Simulation summary

crystal, system, theory, remark, fluorine–molybdenum bond length [Å], H···A contact length of the accepted hydrogen bond (D = O) [Å], vertical distance above the highest heavy atom of the adsorbate-free surface [Å]
"hydroxylated monoclinic (-111) HfO2 with surface densities of 2.3 × 10¹⁴ cm⁻² terminal OH, 2.3 × 10¹⁴ cm⁻² bridging OH and 2.3 × 10¹⁴ cm⁻² H2O", "F atom (bonded to Mo; accepting an H bond from O) of intact adsorbed MoF6, adsorbate coverage of 0.76 per nm²", r²SCAN+rVV10, a bond of the surface opens, 1.85, 2.06, 1.1